Calculated properties

## an O vacancy with added 2 H near the interface of Al2O3 on GaN(0001), 0.8 Å into the amorphous Al2O3 from interface 1, the Ga face, (0001), of GaN against Al2O3
r2SCAN results
remark: one site in one model; one charge is only metastable; the passivant doesn't stay bonded at the defect; the same calculation in HSE06 missed its lab check
energy of the +3/+2 transition level relative to the valence-band edge of GaN: -0.63 eV

## Si_Ga defect near the interface of Si3N4 with the polar faces of GaN, 1.5 Å deep in GaN from interface 2, the N-polar (000-1) face of GaN in contact with Si3N4, 4-fold N coordinated
HSE06 results
remark: one site in one model; one charge is only metastable; this method missed its lab check
energy of the +1/-1 transition level relative to the valence-band edge of GaN: 4.57 eV
depth of the (+1/-1) level below the GaN conduction band minimum: -1.36 eV
thermodynamic charge-state transition energy (+1/-1) measured from the valence band top of amorphous Si3N4: 4.29 eV
E_CBM(a-Si3N4) − ε(+1/-1): 0.15 eV

## N_O defect near the interface of SiO2 with the polar faces of GaN, amorphous SiO2 on GaN(0001) (Ga face), interface no. 1, 2.3 Å from the interface into the SiO2, site with 2 Si nearest neighbours
TASK results
remark: one site in one model; one charge is only metastable; the same calculation in HSE06 missed its lab check
energy of the +1/0 transition level relative to the valence-band edge of GaN: -0.16 eV

## Ga vacancy with added H near the interface of Al2SiO5 on GaN(0001), interface 1 (Al2SiO5 on Ga-polar GaN(0001)), 3.5 Å into the GaN
HISS results
remark: one site in one model; a metastable level in HSE06; the same calculation in HSE06 missed its lab check
energy of the 0/-1 transition level relative to the valence-band edge of GaN: 1.80 eV

## O vacancy with added H near the HfO2/GaN(0001) interface, depth 0.8 Å in a-HfO2 from interface 1 with the Ga face (0001) of GaN
r2SCAN results
remark: one site in one model; a metastable level in HSE06; includes a wider rearrangement of the stack; the same calculation in HSE06 missed its lab check
energy of the 0/-1 transition level relative to the valence-band edge of GaN: 2.15 eV

## a Ga vacancy near the interface of pseudomorphic Al0.5Ga0.5N on GaN(0001), 1.0 Å into the Al0.5Ga0.5N from interface 2, the N face, (000-1), of GaN against Al0.5Ga0.5N, at a site bonded to 4 N
TASK results
remark: one site in one model; one charge is only metastable; the defect moves or rebonds away from this site; a broken-symmetry spin state; the same calculation in HSE06 missed its lab check
energy of the +2/+1 transition level relative to the valence-band edge of GaN: -0.68 eV